Calculated properties

crystal & symmetry & system & method & remark & result \\
\hline
Zr-doped wurtzite AlN with Zr on 18.8% of cation sites and charge-compensating vacancies on 6.25% of cation sites & - & zero pressure, one Al$_{36}$Zr$_{9}$N$_{48}$ SQS & PBEsol & - & c-axis longitudinal acoustic velocity with piezoelectric stiffening 8.25 km/s \\
SiO$_{2}$ on (001) silicon & - & Si dangling bond (backed by three Si, a model of the Pb1 centre) with added NH2 near the interface, located in Si, interface 2 at a distance of 0.7 Å & r2SCAN & one site in one model; the site was built around H, so may be tight; a lower structure may be missing; not checked against measurements & passivation reaction energy (negative if exothermic) exchanging atoms with N2 molecules and H2 molecules (Fermi level at mid-gap of Si) -2.24 eV; E(products) − E(reactants) for passivation by NH$_{3}$ yielding 1/2 H$_{2}$, with ε$_{F}$ at silicon midgap -1.25 eV \\
amorphous In-Zn mixed oxide with a molar In-to-Zn ratio of 1:1 & - & O atom (bonded to 2 In and 2 Zn; 3.38 Å from the defect) at an O vacancy (charge +2; the missing O was bonded to 2 In and 1 Zn; nearest metals In at 2.1 Å, Zn at 2.2 Å, In at 2.3 Å, Zn at 2.9 Å and In at 2.9 Å) & LAK on r2SCAN geometries & such values missed their lab check; a learned potential made the glass; the sign means little, as η is near 1 & ¹⁷O quadrupolar coupling constant C_Q 1.89 MHz \\
clean α-Al$_{2}$O$_{3}$(0001) slab & - & C atom (bonded to 3 H and C) of intact adsorbed EtCOOH, 0.73 nm⁻² coverage & r2SCAN ΔSCF on r2SCAN+rVV10 geometries & not checked against measurements; at best metastable, as a reacted form is lower & core-level C 1s binding-energy shift (relative to C bonded to 3 H and C in gaseous EtCOOH) -0.10 eV; initial-state part of the C 1s shift (relative to C bonded to 3 H and C in gaseous EtCOOH) 1.03 eV; final-state (screening) part of the C 1s shift (relative to C bonded to 3 H and C in gaseous EtCOOH) -1.13 eV \\
gaseous MeCp⁺ & - & triplet, cation of: methylcyclopentadienyl radical & ωB97X-D3(BJ) & a ground state's spin is unsure & minimum bond length d$_{min}$(C–H) 1.092 Å; longest C–H bond distance 1.108 Å; shortest C–C bond distance 1.413 Å; maximum C-C bond length 1.479 Å \\
amorphous In-Ga-Zn-O (In:Ga:Zn = 5:1:6) & - & In atom (bonded to 5 O; 3.25 Å from the defect) at an O vacancy holding two H (charge +2; as one H on metal and a hydroxyl; the missing O was bonded to 1 In, 1 Ga and 1 Zn; nearest metals Zn at 1.7 Å, Ga at 2.0 Å, In at 2.8 Å, Zn at 3.3 Å and Zn at 3.3 Å) & LAK on r2SCAN geometries & such values missed their lab check, which had only other elements; a learned potential made the glass & ¹¹⁵In NMR quadrupolar coupling parameter C_Q 218 MHz \\
bare Cu(111) substrate & - & ordered monolayer of the thiol C10H5F17S (R-SH → RS* + ½ H2, R = 1H,1H,2H,2H-perfluorodecyl), surface density 3.64 molecules per nm², 2 in each cell & optB88-vdW on rev-vdW-DF2 geometries & this kind of calculation missed its lab check; without the metal adatoms that real thiolates bind; such changes were mostly too negative; noisy by about 0.05 eV & work function change upon coating 0.23 eV \\
single Rh adatom on Ru(0001), with a quarter layer of O in hcp hollows (2×2) & - & not reacted with the substrate & r2SCAN+rVV10 & this method missed its lab check; the program warned about an electronic state; the slab's magnetism may be an artefact & E$_{b}$ = E$_{slab}$ + E$_{atom}$ − E$_{slab}$+atom 4.06 eV \\
pair of neutral Cs and Hg atoms in vacuum & - & for the lowest-energy unrestricted determinant found & scalar-relativistic r2SCAN & - & mean-square total spin ⟨S²⟩ at a distance of 0.4 Å 3.76; mean-square total spin ⟨S²⟩ at a distance of 0.45 Å 0.76; mean-square total spin ⟨S²⟩ at a distance of 0.5 Å 0.76; mean-square total spin ⟨S²⟩ at a distance of 0.6 Å 3.76; mean-square total spin ⟨S²⟩ at a distance of 0.7 Å 3.76; mean-square total spin ⟨S²⟩ at a distance of 0.8 Å 8.76 \\
HfRh3 & Pm-3m & r2SCAN structure & r2SCAN + Boltzmann transport with a constant mean free path & not checked against measurements & orbital MR (B ⊥ I, Bλ = 100 T nm, three-axis average) 0.35 %; orbital MR (B ⊥ I, Bλ = 1000 T nm, three-axis average) 17 %; orbital contribution to the longitudinal magnetoresistance at Bλ = 100 T nm, averaged over x, y and z 0.13 %; orbital contribution to the longitudinal magnetoresistance at Bλ = 1000 T nm, averaged over x, y and z 3.1 % \\
dissociation of Al(N(CH$_{3}$)$_{2}$)2(Cp)* into Al(N(CH$_{3}$)$_{2}$)(Cp)* and N(CH$_{3}$)$_{2}$* on Al/Rh-terminated RhAl(110) & - & - & harmonic transition-state theory on r2SCAN+rVV10//rev-vdW-DF2 & the same calculation in rev-vdW-DF2 missed its lab check on barriers & log10 of the forward rate coefficient in s⁻¹ at 200 °C 3.2; log10 of the forward rate coefficient in s⁻¹ at 300 °C 5.3; log10 of the forward rate coefficient in s⁻¹ at 400 °C 6.7; log10 of the site-normalized backward rate constant in s⁻¹ at unit coverages, 300 °C 4.7; common logarithm of the reaction probability per molecule striking the surface from the gas at 300 °C 0.0 \\
gaseous GeMe(NH2)3 & - & name: triamino(methyl)germane & binary-encounter-Bethe (BEB) theory on Hartree-Fock orbitals with an ωB97M-V threshold & not checked against measurements & electron-impact ionisation rate coefficient for Maxwellian electrons at kT = 2 eV 3.3e-16 m³/s; electron-impact ionisation rate coefficient for Maxwellian electrons at kT = 3 eV 2.6e-15 m³/s; electron-impact ionisation rate coefficient for Maxwellian electrons at kT = 5 eV 1.7e-14 m³/s; electron-impact ionisation rate coefficient for Maxwellian electrons at kT = 10 eV 9.1e-14 m³/s \\
wurtzite ZnO & - & point defect Ag$_{Zn}$, charge 0, spin 1/2, about C3v symmetry, nucleus: Ag with 4 O at 2.08 to 2.21 Å, part of the defect and with the most spin & r2SCAN on HSE06 geometries & - & net unpaired spin inside the atomic Voronoi polyhedron 0.381 electrons \\
Ir(CH3C(O)CC(CH3)O)(C2H4)2 adsorbed on Ir(111) & - & - & RPBE//rev-vdW-DF2 & the same calculation in rev-vdW-DF2 missed its lab check; some starts fell apart, so it may be short-lived & ΔE$_{form}$ (ref. Ir(s), CH$_{4}$(g), H$_{2}$O(g), H$_{2}$(g)) 11.89 eV \\
single Rh atom on unsupported monolayer hexagonal BN with one B vacancy at 4% equibiaxial tensile strain & - & at the energy maximum along the penetration reaction coordinate & r2SCAN+rVV10 & - & vertical distance from the sheet midplane 0.00 Å; Bader charge of Rh 0.84 e; atomic moment of rhodium by Hirshfeld analysis 0.00 Bohr magnetons; net spin magnetization 0 Bohr magnetons; shortest Rh-N distance 1.83 Å; distortion energy of the sheet 0.33 eV \\
silicon replacing aluminum paired with carbon replacing nitrogen at the 180-degree domain wall on (10$\bar{1}$0) in wurtzite AlN & - & zigzag IDB*, defect charge 0 e, positions (0.333, 0.667, 0) and (0.333, 0.667, -0.5) in fractions of the non-polar parent unit cell, 1 defect/93 Å² of domain wall, wall constrained to stay flat while moving & r2SCAN+rVV10 & not checked against measurements & energy barrier for the DW to step through the point defect, easy direction of motion 2.351 eV; energy barrier for the DW to step through the point defect, hard direction of motion 3.408 eV; ΔE$_{barrier}$ for the DW to pass the defect, overall, easier direction 3.304 eV; overall activation energy for the domain wall to cross the defect, harder direction 3.994 eV; activation energy for motion of an equal area of pristine domain wall 3.109 eV \\
amorphous In-Ga mixed oxide with a molar In-to-Ga ratio of 1:1 & - & O atom (bonded to 4 In; 2.96 Å from the defect) at interstitial H (charge -1; as a hydroxyl; nearest metals Ga at 2.4 Å, In at 2.6 Å, Ga at 2.9 Å, Ga at 3.0 Å and Ga at 3.1 Å) & LAK on r2SCAN geometries & such values missed their lab check; a learned potential made the glass; metals trap two of the electrons, and in HSE06 such forms are almost never as stable as charge +1; includes a lasting rearrangement of the glass & ¹⁷O quadrupolar coupling constant C_Q 2.60 MHz \\
gas-phase dissociative electron attachment e⁻ + InMeI → InMe⁻ + I & - & - & PBE0-D3(BJ)//ωB97X-D3(BJ) & not checked against measurements & thermochemical threshold at 0 K 1.57 eV \\
Rh & Fm-3m & jump of one solute Pt atom into a neighboring Rh vacancy, 2.69 Å jump with fractional vector 0, 0.5, 0.5 & r2SCAN & not checked against measurements & energy barrier E$_{b}$ 1.70 eV \\
dissociation of CH$_{3}$CH* into CH$_{3}$C* and H* on the Si-terminated HfSi(210) surface (lattice parameters b < c < a) & - & - & optB88-vdW//rev-vdW-DF2 & not checked against measurements & ΔE of reaction with adsorbates at infinite separation 0.40 eV \\
o-phase HfO$_{2}$(100) on an amorphous SiO$_{2}$ layer & - & O atom (bonded to 2 Si at 1.60 to 1.61 Å with an angle of 151°; 5.5 Å from the defect's centre; 3.6 Å into the amorphous SiO2 from the interface) at interstitial O (charge 0; 6.2 Å into the amorphous SiO2 from the interface) in a stack & PBEsol ΔSCF on HSE06 geometries & atoms' shifts narrowly missed their lab check; one small model of the interface & O 1s core-level shift relative to the same atom in the defect-free structure 0.01 eV; initial-state contribution to the O 1s core-level shift relative to the same atom without the defect 0.02 eV; final-state (screening) contribution to the O 1s binding energy shift relative to the same atom in the defect-free structure -0.01 eV \\
bare InP(110) surface & - & O atom (bonded to C, and to In of the surface; accepting an H bond from O) of intact adsorbed acetylacetone (enol), 0.68 nm⁻² coverage & r2SCAN ΔSCF on r2SCAN+rVV10 geometries & its lab check passed, but had no case like this; less sure, as electrons probably drifted into a level that the hole pulls down & O 1s XPS binding energy referred to the vacuum level of the surface before adsorption and calibrated to a single measured peak 537.23 eV \\
a free-standing (101) film of 5 cation layers cut from tetragonal (P42/nmc) HfO2 & - & indexed on a 3.6 × 3.6 × 5.2 Å cell, with 1 HF taken up on each face per 45 Å² cell & r2SCAN+rVV10 & not checked against measurements & cation layer 1 effective coordination number (layers numbered from the surface, mean of top and bottom) 5.9; cation layer 2 effective coordination number (layers numbered from the surface, mean of top and bottom) 6.9; cation layer 3 effective coordination number (layers numbered from the surface, mean of top and bottom) 6.9 \\
anatase TiO$_{2}$ supercell of 8 formula units with 2 Ti replaced by Sc and 1 O vacancy & - & most stable configuration found, fully relaxed cell & LDA & the same calculation in r2SCAN+rVV10 missed its lab check; the anatase cell is probably only metastable; the anatase cell is partly reconstructed; these methods wrongly put other TiO2 phases below rutile & energy relative to rutile -34.5 meV per formula unit \\
gas-phase reaction WHF5 → WF4 + HF & - & - & ωB97M-V//PBE0-D3(BJ) & not checked against measurements & single-step barrier height in enthalpy at 298 K 137.3 kJ/mol; Gibbs activation energy of the one-step reaction at 298 K and 1 bar 134 kJ/mol; Gibbs activation energy of the one-step reaction at 500 K and 1 bar 132 kJ/mol; Gibbs activation energy of the one-step reaction at 700 K and 1 bar 130 kJ/mol \\
[RuF2(H2O)4]²⁺(aq) & - & geometry: octahedral, multiplicity: 3 & B3LYP-D4/C-PCM with 12 explicit outer waters & a structure keeps a stray imaginary mode & average bond distance r(Ru–F) 1.877 Å; mean Ru–O(aqua) distance 2.026 Å; number of hydrogen bonds accepted from the solute by outer-shell water molecules 8; number of solute–outer water hydrogen bonds with the solute as acceptor 1 \\
scandium replacing aluminum paired with oxygen replacing nitrogen at the 180-degree domain wall on (21$\bar{3}$0) in wurtzite AlN & - & IDB*-type boundary kinked every 2½ cells, advancing by displacement of its kinks, defect in the +1 charge state occupying (0.333, 0.667, 0) and (0.333, 0.667, 0.5) of the non-polar parent structure's cell, 82 Å² of wall per defect & LDA on r2SCAN+rVV10 geometries & not checked against measurements; uncorrected for its images' field, which can attract the wall & E$_{bind}$ (defect–wall, positive when attractive) 0.153 eV; magnitude of the defect energy difference between the two domains 0.271 eV \\
loss of one Cl atom from adsorbed WCl$_{5}$ to the W(110) surface, leaving WCl$_{4}$* and Cl* & - & - & rev-vdW-DF2 & it probably has a faster way to split & d(W–Cl) at the transition state for the bond being cleaved 2.78 Å; modulus of the imaginary harmonic frequency of the transition structure on a rigid slab 93 1/cm; total net Bader charge of the adsorbed species in the TS geometry -1.62 e; zero-point energy contribution to the forward activation barrier -0.01 eV \\
pair of neutral K and Pt atoms in vacuum & - & most stable electronic state found, E = 0 for the dissociated atoms & scalar-relativistic Hartree-Fock & not checked against measurements; lacks spin-orbit coupling, which matters here & potential energy of interaction with the atoms 1.6 Å apart 10.97 eV; potential energy of interaction with the atoms 1.8 Å apart 4.747 eV; potential energy of interaction with the atoms 2 Å apart 2.225 eV; potential energy of interaction with the atoms 2.2 Å apart 1.069 eV \\
gas-phase electron-impact dissociative ionization WF(NH$_{2}$) + e⁻ → NH$_{2}$⁺ + WF + 2e⁻ & - & - & CCSD(T)//ωB97X-D3(BJ) & not checked against measurements; a ground state's spin is unsure & thermochemical threshold at 0 K 15.57 eV \\
the reaction Ni(tmeda)(C2H4)Cl* → Ni(tmeda)Cl* + C2H4* on Al/Ni-terminated NiAl(110) & - & tmeda: tetramethylethylenediamine & optB88-vdW//rev-vdW-DF2 & the same calculation in rev-vdW-DF2 missed its lab check; a bond is so stretched that an adsorbate may be little more than its pieces; only an estimate, as no saddle converged & activation barrier relative to the adsorbed reactant 0.08 eV \\
gas-phase reaction SeH(NHtBu) → SeH(NH2) + Me2C=CH2 & - & - & r2SCAN-D4//PBE0-D3(BJ) & not checked against measurements & single-step barrier height in enthalpy at 298 K 226.1 kJ/mol \\